Formula	Space group	Method	Relative contribution of polar optical phonons to electron scattering in the pure crystal at 900 K [%]	AMSET n-type PF_best/PF_worst at 900 K and the optimal doping for the best axis	(S²σ)_max along the best-performing axis (n-type, T = 900 K, AMSET) [μW/(cm K²)]	Electrical conductivity at an electron concentration of 10¹⁹ cm⁻³ and 900 K (AMSET) [S/cm]	Electron mobility at n = 10¹⁹ cm⁻³ and 900 K (AMSET) [cm² V⁻¹ s⁻¹]
In4Se3S	P63mc	AMSET without the carriers' screening of phonons (r²SCAN's bands fitted to HSE06's, with spin-orbit coupling)	93	1.8	5.1	93	58